Calculated properties

HSEsol predicts that KBi2Br7 (P-1) has a calculated least direct gap of 3.73 eV, a calculated band gap with spin-orbit coupling of 2.87 eV, a density of 4.39 g/cm³ and an energy above competing phases of 11 meV/atom.
PBE gives Y2PuRu (P4/mmm, tetragonal) a density of 8.45 g/cm³, an energy above competing phases of 115 meV/atom, a cohesive energy of 4.75 eV/atom and a states at Fermi level of 1.25 per eV per atom.